Within revPBE, RuCoNi2Al4 [R-3m] (+1.6% biaxial strain in the (0001) plane) is found to have a density of states within about 0.2 eV of the Fermi energy of 0.447 states/eV per atom, a near-EF spin polarization of 13.48 % and a largest atomic spin magnetic moment of 0.821 Bohr magnetons. Within DFT (PBEsol), CrMn2Ni3P3 [Amm2] (-1% biaxial strain in the (010) plane) is found to have a density of states within about 0.2 eV of the Fermi energy of 0.744 states/eV per atom, a near-EF spin polarization of -25.00 %, a largest atomic spin magnetic moment of 2.391 Bohr magnetons, an E_strain of 2.093 meV/atom and an avg. in-plane stress (+ = tension) of -2.869 GPa.